First-principles data

PBEsol predicts that La3CuPbSe7 (P63) has a ΔE_f of -1.34 eV atom⁻¹. WC gives cubic Ga1 I6 W1 (F-43m) a ΔE_f of -0.33 eV atom⁻¹.